LC-ωPBE-D3(BJ)/SMD//B3LYP-D4 gives neutral Ti–O bond hydrolysis in Ti(OH)₂F–OTi(OH)₃ (TiO₂ cluster model) in water (neat H₂O, hydrolytic route, 3 added explicit H₂O) (remark: this method missed its lab check; includes the metal's uptake of water; the metal may hold too few waters; forms with a further bridge, which can be much lower, were left out) a ΔG(separated reactants → reactant complex) at 25 °C of 0.4 kJ mol⁻¹, a Gibbs free energy of activation for Ti–O bond cleavage at 25 °C relative to the separated reactants of 41.9 kJ mol⁻¹ and a relative free energy of the product complex (PC) at 25 °C, with the sum of the isolated reactants set to zero of 29.7 kJ mol⁻¹.
r²SCAN-D4/SMD//B3LYP-D4 gives the aqueous cleavage of the Si-N bond of Si(OPO(OH)2)(OH)2-NHSiH3 (a cluster model of nitride in phosphoric acid) by HF (associative attack at 1 molar etchant, with 3 more water molecules included explicitly) (remark: this method missed its lab check) a ΔG(separated reactants → reactant complex) at 25 °C of -25.6 kJ mol⁻¹, a Gibbs free energy of the first transition state (Si-F bond formation) relative to the separated reactants at 25 °C of 4.2 kJ mol⁻¹, a Gibbs free energy of the intermediate (adduct) relative to the separated reactants at 25 °C of -44.1 kJ mol⁻¹, a free energy of the second transition state (Si–N bond breaking) relative to the isolated reactants at 25 °C of -31.9 kJ mol⁻¹ and a relative free energy of the product complex (PC) at 25 °C, with the sum of the isolated reactants set to zero of -84.9 kJ mol⁻¹.
ωB97M-V/C-PCM//B3LYP-D4 gives Si–O bond scission by HF in water for the SiH₂(OSiH₃)–OSiH₃ cluster model of hydrogen silsesquioxane (HSQ) (associative attack at 1 molar etchant, with 3 more water molecules included explicitly) (remark: this method missed its lab check) a ΔG(separated reactants → reactant complex) at 25 °C of 38.3 kJ mol⁻¹, a ΔG(separated reactants → TS1) for Si-F formation with 2 H transfers at 25 °C of 63.1 kJ mol⁻¹, a Gibbs free energy of the intermediate (adduct) relative to the separated reactants at 25 °C of 54.8 kJ mol⁻¹, a relative Gibbs energy of TS2 at 25 °C (Si-O cleavage and 2 H transfers, separated reactants set to zero) of 57.0 kJ mol⁻¹ and a relative free energy of the product complex (PC) at 25 °C, with the sum of the isolated reactants set to zero of 27.0 kJ mol⁻¹.
PBE0-D3(BJ)/SMD//B3LYP-D4 predicts that the reaction of the HF₂⁻ ion with Si(GeH₃)F₂-H (a cluster model of SiGe) in water that breaks the Si-H bond (associative attack at 1 molar etchant, with 3 more water molecules included explicitly) (remark: this method missed its lab check) has a ΔG(separated reactants → reactant complex) at 25 °C of 30.2 kJ mol⁻¹, a free-energy difference at 25 °C (first intermediate, an adduct, minus separated reactants) of 2.5 kJ mol⁻¹, a Gibbs free energy ΔG at 25 °C of the second transition state, in which the Si–F bond forms and hydrogen is transferred, referenced to infinitely separated reactants of 30.6 kJ mol⁻¹, a G(INT2, adduct) − G(separated reactants) at 25 °C of 24.5 kJ mol⁻¹, a Gibbs energy of the third transition state relative to the separated reactants (Si-H breaks and H transfer, 25 °C) of 28.1 kJ/mol and a relative free energy of the product complex (PC) at 25 °C, with the sum of the isolated reactants set to zero of -97.8 kJ mol⁻¹.
ωB97M-V/SMD//B3LYP-D4 predicts that HF₂⁻-induced Si–Si cleavage of Si(SiH₃)₂(OH)-SiH₃ in water (cluster model for Si) (no further explicit waters, etchant at 1 mol/L, associative path) (remark: this method missed its lab check; with so few waters the separated reactants lie too high, so the etchant seems too reactive) has a ΔG(separated reactants → reactant complex) at 25 °C of 4.2 kJ mol⁻¹, a first transition-state free energy with respect to infinitely separated reactants (silicon–fluorine bond formation and hydrogen transfer, 25 °C) of 54.8 kJ mol⁻¹, a Gibbs free energy of the intermediate (adduct) relative to the separated reactants at 25 °C of 18.8 kJ mol⁻¹, a Gibbs free energy of TS2 (Si–Si cleavage with 2 H transfers) relative to the separated reactants at 25 °C of 60.2 kJ mol⁻¹ and a relative free energy of the product complex (PC) at 25 °C, with the sum of the isolated reactants set to zero of -113.2 kJ mol⁻¹.
ωB97M-V/C-PCM//B3LYP-D4 gives the aqueous cleavage of the Si-O bond of SiF3-OSO2OH (a cluster model of SiO2 in sulfuric acid) by water (3 further explicit waters, in pure water, associative path) (remark: this method missed its lab check) a ΔG(separated reactants → reactant complex) at 25 °C of -39.1 kJ mol⁻¹, a Gibbs free energy of the first transition state (Si-O bond formation) relative to the separated reactants at 25 °C of -24.5 kJ mol⁻¹, a free-energy difference at 25 °C (first intermediate, an adduct, minus separated reactants) of -27.6 kJ mol⁻¹, a relative Gibbs energy of TS2 (hydrogen transfer, 25 °C, separated reactants as zero) of -13.4 kJ mol⁻¹, a G(INT2, adduct) − G(separated reactants) at 25 °C of -54.6 kJ mol⁻¹ and a TS3 free energy vs. free reactants (Si-O bond rupture, 25 °C) of -36.2 kJ mol⁻¹.
r²SCAN-D4/SMD//B3LYP-D4 gives Ti(OH)₃–OTi(OH)₃ + H2O (aqueous Ti–O cleavage assisted by NH₃, TiO₂ cluster model) (explicit solvation by 3 extra waters, 1 molar etchant, hydrolytic mechanism) (remark: this method missed its lab check; includes the metal's uptake of water; the metal may hold too few waters; forms with a further bridge, which can be much lower, were left out) a ΔG(separated reactants → reactant complex) at 25 °C of -18.1 kJ mol⁻¹, a Gibbs free energy of activation for Ti–O bond cleavage at 25 °C relative to the separated reactants of 22.8 kJ mol⁻¹ and a relative free energy of the product complex (PC) at 25 °C, with the sum of the isolated reactants set to zero of 2.0 kJ mol⁻¹.
ωB97M-V/SMD//B3LYP-D4 gives cleavage of the Si–O bond in Si(OSiH₃)₂(CH₃)-OSiH₃, a molecular model of low-k organosilicate glass, by aqueous H₃PO₄ (associative attack at 1 molar etchant, with 3 more water molecules included explicitly) (remark: this method missed its lab check) a ΔG(separated reactants → reactant complex) at 25 °C of 28.7 kJ mol⁻¹, a Gibbs free energy of the intermediate (adduct) relative to the separated reactants at 25 °C of 87.7 kJ mol⁻¹, a Gibbs energy of the Si–O cleavage/H-transfer transition state TS2 at 25 °C relative to the reactants at infinite separation of 88.0 kJ mol⁻¹ and a relative free energy of the product complex (PC) at 25 °C, with the sum of the isolated reactants set to zero of 23.4 kJ mol⁻¹.
ωB97M-V/SMD//B3LYP-D4 gives the cleavage of the Si–Ge bond by H₃PO₄ in water for the SiH₂(GeH₃)-GeH₃ cluster model of SiGe (microsolvated by 3 additional H2O, c(etchant) = 1 mol/L, direct path without an adduct) (remark: this method missed its lab check) a ΔG(separated reactants → reactant complex) at 25 °C of 30.4 kJ mol⁻¹, a Gibbs energy at 25 °C of transition state 1 (Si–O formation with Si–Ge scission) with respect to the infinitely separated reactants of 114.2 kJ mol⁻¹, a free energy at 25 °C of the bond-cleaved intermediate with a new group on the centre, relative to the isolated reactants of 106.3 kJ mol⁻¹ and a relative free energy of the product complex (PC) at 25 °C, with the sum of the isolated reactants set to zero of -32.1 kJ mol⁻¹.
DLPNO-CCSD(T)/CBS//B3LYP-D4 plus ωB97M-V/SMD solvation gives HF₂⁻-induced splitting of GeH₂(SiH₃)-SiH₃ (SiGe model cluster) at its Ge–Si bond under aqueous conditions (microsolvated by 3 additional H2O, c(etchant) = 1 mol/L, direct path without an adduct) (remark: this method missed its lab check) a ΔG(separated reactants → reactant complex) at 25 °C of 31.2 kJ mol⁻¹, an activation free energy with respect to the isolated reactants at 25 °C (Ge–Si scission with Ge–F formation and H transfer) of 178.2 kJ mol⁻¹ and a relative free energy of the product complex (PC) at 25 °C, with the sum of the isolated reactants set to zero of 40.4 kJ mol⁻¹.
PBE0-D3(BJ)/SMD//B3LYP-D4 gives aqueous-phase Ge–H bond cleavage by H2O in a GeH₂(GeH₃)–H cluster representing germanium (in neat water with 3 additional explicit waters, direct route without adduct formation) (remark: this method missed its lab check) a ΔG(separated reactants → reactant complex) at 25 °C of 20.4 kJ mol⁻¹, a G(TS) − ΣG(isolated reactants) at 25 °C for Ge–O formation and Ge–H scission with transfer of 4 H of 177.7 kJ mol⁻¹ and a relative free energy of the product complex (PC) at 25 °C, with the sum of the isolated reactants set to zero of 24.7 kJ mol⁻¹.
r²SCAN-D4/SMD//B3LYP-D4 predicts that the aqueous cleavage of the Si-O bond of SiF2-O in the ring SiF2O(SiH2O) (a cluster model of strained SiO2) by F⁻ (3 further explicit waters, etchant at 1 mol/L, associative path) (remark: this method missed its lab check) has a ΔG(separated reactants → reactant complex) at 25 °C of 36.4 kJ mol⁻¹, a Gibbs free energy of the intermediate (adduct) relative to the separated reactants at 25 °C of -74.2 kJ mol⁻¹, a free energy of the second transition state (Si–O bond breaking) relative to the isolated reactants at 25 °C of -61.4 kJ mol⁻¹ and a relative free energy of the product complex (PC) at 25 °C, with the sum of the isolated reactants set to zero of -141.8 kJ mol⁻¹.
LC-ωPBE-D3(BJ)/SMD//B3LYP-D4 gives OH⁻-induced splitting of Si(NH₂)₃-N(CH₃)₂ (SiCN model cluster) at its Si–N bond under aqueous conditions (associative attack at 1 molar etchant, with 3 more water molecules included explicitly) (remark: this method missed its lab check) a ΔG(separated reactants → reactant complex) at 25 °C of 36.6 kJ mol⁻¹, a first transition-state free energy with respect to infinitely separated reactants (silicon–oxygen bond formation and hydrogen transfer, 25 °C) of 71.8 kJ mol⁻¹, a free-energy difference at 25 °C (first intermediate, an adduct, minus separated reactants) of 53.4 kJ mol⁻¹, a G(INT2, adduct) − G(separated reactants) at 25 °C of 18.8 kJ mol⁻¹, a TS3 free energy vs. free reactants (Si-N bond rupture, 25 °C) of 25.2 kJ mol⁻¹ and a relative free energy of the product complex (PC) at 25 °C, with the sum of the isolated reactants set to zero of -37.0 kJ mol⁻¹.
r²SCAN-D4/SMD//B3LYP-D4 predicts that the aqueous oxidation of the Si-Sb bond of SiH2(OH)-SbH2 (a cluster model of antimony-doped silicon) by HO2⁻ (stepwise oxidation mechanism, 3 additional explicit waters, etchant concentration 1 mol/L) (remark: this method missed its lab check) has a ΔG(separated reactants → reactant complex) at 25 °C of -15.2 kJ mol⁻¹, a Gibbs free energy of the first transition state (Si-O bond formation) relative to the separated reactants at 25 °C of 21.5 kJ mol⁻¹, a Gibbs free energy of the intermediate (adduct) relative to the separated reactants at 25 °C of -11.7 kJ mol⁻¹, a ΔG(isolated reactants → TS2) at 25 °C (Sb-O forms while Si-Sb and O-O break in TS2) of -11.8 kJ mol⁻¹ and a relative free energy of the product complex (PC) at 25 °C, with the sum of the isolated reactants set to zero of -416.0 kJ mol⁻¹.
ωB97M-V/C-PCM//B3LYP-D4 predicts that aqueous-phase scission of the titanium–oxygen bond in Ti(OH)₂F-OTi(OH)₃ (a molecular model for TiO₂) by H₂O₂ (whose oxygen–oxygen bond stays intact) (plus 3 explicit H2O, etchant conc. 1 M, route beginning with attachment of the incoming group to the metal) (remark: this method missed its lab check; includes the metal's uptake of water; the metal may hold too few waters; forms with a further bridge, which can be much lower, were left out) has a ΔG(separated reactants → reactant complex) at 25 °C of 11.8 kJ mol⁻¹, a Gibbs free energy of the first transition state (Ti-O bond formation) relative to the separated reactants at 25 °C of 8.0 kJ mol⁻¹, a Gibbs free energy of the first intermediate (bond intact, new non-water ligand on the metal) relative to the separated reactants at 25 °C of -2.8 kJ mol⁻¹, a relative Gibbs energy of TS2 (hydrogen transfer, 25 °C, separated reactants as zero) of 10.5 kJ mol⁻¹, a second-intermediate free energy referenced to the free reactants (bond not yet broken, entering group other than water bonded to the metal, 25 °C) of -4.1 kJ mol⁻¹ and an IM3 free energy (ΔG) measured from the separate reactants at 25 °C with a new group other than water attached to the metal before bond cleavage of -56.4 kJ mol⁻¹.
LC-ωPBE-D3(BJ)/SMD//B3LYP-D4 predicts that the aqueous cleavage of the Ti-N bond of Ti(NH2)3-NHTi(NH2)3 (a cluster model of a nitrogen-rich nitride of Ti) by OH⁻ (3 further explicit waters, etchant at 1 mol/L, hydrolysis) (remark: this method missed its lab check; includes the metal's uptake of water; the metal may hold too few waters; forms with a further bridge, which can be much lower, were left out) has a ΔG(separated reactants → reactant complex) at 25 °C of -328.6 kJ mol⁻¹, a Gibbs free energy of activation for Ti–N bond cleavage at 25 °C relative to the separated reactants of -300.2 kJ mol⁻¹ and a relative free energy of the product complex (PC) at 25 °C, with the sum of the isolated reactants set to zero of -314.9 kJ mol⁻¹.